DFT results

1. monoclinic NbMoAs2 (space group P2_1/m): PBE E_form -0.42 eV/atom
2. orthorhombic VWGe2Si2 (space group Cmmm): SCAN (remark: doubtful: it includes the strain energy of another functional's geometry) E_form -0.18 eV/atom
3. cubic Sr2MnWO6 (space group Fm-3m): PBEsol E_form -2.53 eV/atom
4. orthorhombic ordered Sn0.25Si0.75 (space group Pmn2_1): PBEsol E_form 0.10 eV/atom
5. ScBiSe2Te, 2D slab: MS2 (remark: doubtful: it includes the strain energy of another functional's geometry) E_form -0.87 eV/atom
6. FePdNiPt (space group P4/mmm), 2 + 2 superlattice: LDA (remark: doubtful: it includes the strain energy of another functional's geometry) E_form -0.03 eV/atom
7. Sr2ScReO6 (space group Fm-3m): PBEsol E_form -2.76 eV/atom
8. monoclinic ordered Si0.5Ge0.5Te0.5S1.5 (space group P2), 2/2 superlattice: optB88-vdW (remark: doubtful: it includes the strain energy of another functional's geometry) E_form -0.48 eV/atom
9. monoclinic ordered GeS0.25Se0.75 (space group Pm): rev-vdW-DF2 E_form -0.28 eV/atom
10. CoNiGeSi (space group Pm), 2 + 2 superlattice: SCAN (remark: doubtful: it includes the strain energy of another functional's geometry) E_form -0.36 eV/atom
11. Sr2NbTiO6 (space group P4/mmm): PBEsol E_form -3.15 eV/atom
12. GaS, 2D slab: LDA (remark: doubtful: it includes the strain energy of another functional's geometry) E_form -0.70 eV/atom
13. tetragonal Li4Cu2GeSb (space group P-4m2), 2/2 superlattice: MACE-MPA-0 (machine-learned potential) E_form -0.37 eV/atom
14. NbSiCSn (space group Pmn21): MACE-MPA-0 (machine-learned potential) (remark: doubtful: it relaxed to a cell whose proportions differ from the given one's by over 8%) E_form 0.12 eV/atom
15. tetragonal Sr2CuO2Te (space group P4/mmm): PBE E_form -1.75 eV/atom
16. hexagonal V4C2AsP (space group P-6m2), 1/1 superlattice: r2SCAN E_form -0.73 eV/atom
17. tetragonal BaSrTiSnO6 (space group P4mm), 1/1 superlattice: PBEsol E_form -2.75 eV/atom
18. CdB (space group P63/mmc): PBEsol E_form 0.56 eV/atom
19. TaS2, 2D slab: PET-OMat-S (machine-learned potential) (remark: doubtful: it includes the strain energy of another functional's geometry) E_form -1.06 eV/atom
20. tetragonal LaScTa2O8 (space group I-4): PBEsol E_form -3.22 eV/atom
21. tetragonal ordered ScCd0.5Hg0.5InC2 (space group P-4m2), 1/1 superlattice: MACE-MPA-0 (machine-learned potential) E_form 0.84 eV/atom
22. HfZrSe2Te2 (space group C2/m), 2 + 2 superlattice: PBE+D3(BJ) E_form -1.08 eV/atom
23. rhombohedral CoNiSi4 (space group R-3m): r2SCAN E_form -0.43 eV/atom
24. orthorhombic YNiCo (space group Imma): RPBE (remark: doubtful: it includes the strain energy of another functional's geometry) E_form -0.24 eV/atom
25. cubic ScAg2Al (space group Fm-3m): PBE (remark: doubtful: it includes the strain energy of another functional's geometry) E_form -0.33 eV/atom
26. BaCaAl4Pb2Si2 (space group P3m1), 2 + 2 superlattice: MACE-MPA-0 (machine-learned potential) E_form -0.16 eV/atom
27. rhombohedral ordered In0.5Al0.5Sb (space group R3m): r2SCAN E_form -0.23 eV/atom
28. FeCoNi (space group Pmm2), 1 + 1 superlattice: PBE E_form 0.02 eV/atom
29. monoclinic ordered CoNiSi1.5Ge0.5 (space group Pm): r2SCAN (remark: doubtful: it includes the strain energy of another functional's geometry) E_form -0.38 eV/atom
30. orthorhombic HfScV2Al4Sb4 (space group C222), 1/1 superlattice: LDA E_form -0.18 eV/atom
31. orthorhombic VGeSi (space group F222): optB88-vdW (remark: doubtful: it includes the strain energy of another functional's geometry) E_form -0.14 eV/atom
32. hexagonal MgVAs2 (space group P6_3/mmc): r2SCAN (remark: doubtful: it includes the strain energy of another functional's geometry) E_form -0.48 eV/atom